Simulation summary

Task: estimate the GGA-PBEsol result for Cu self-diffusion along the Σ17 (410)[001] symmetric tilt grain boundary in fcc Cu (remark: the same calculation in r2SCAN missed its lab check).
Answer: V_Cu migration barrier along [001] 0.40 eV, V_Cu migration barrier along [1-40] 0.70 eV and Cu self-interstitial migration energy along [001] 0.15 eV